Within one-shot HSE06 on r2SCAN+rVV10 orbitals and geometries, a freestanding HfO$_2$ membrane with (112) faces and 8 cation layers, derived from the tetragonal P42/nmc polymorph (Miller indices referred to a 3.6 × 3.6 × 5.2 Å cell, under -1.5% biaxial strain, clean surfaces) (remark: not checked against measurements; it may have no barrier to the lower form; only metastable; the k-mesh can miss a band edge) is found to have an electron affinity (from the bulk band edge, mean of both faces) of 1.68 eV. a freestanding (110)-oriented ZrO$_2$ thin film 8 cation layers thick, cut from the ferroelectric orthorhombic Pca2_1 phase (polar along c, 1 × (2 N in place of 3 O) on each face of the 37 Å² cell) was studied in one-shot HSE06 on r2SCAN+rVV10 orbitals and geometries (remark: not checked against measurements; the k-mesh can miss a band edge), where its electron affinity (from the bulk band edge, mean of both faces) equals 1.09 eV. a substrate-free Hf$_{0.5}$Zr$_{0.5}$O$_2$ film 8 cation layers thick, cut parallel to the (-101) plane of the monoclinic P21/c crystal (alternating planes of hafnium and zirconium, uptake of 1 HCl per 35 Å² cell on each face) was studied in one-shot HSE06 on r2SCAN+rVV10 orbitals and geometries (remark: not checked against measurements; sensitive to the arrangement of H; the k-mesh can miss a band edge), where its electron affinity (from the bulk band edge, mean of both faces) equals 3.40 eV.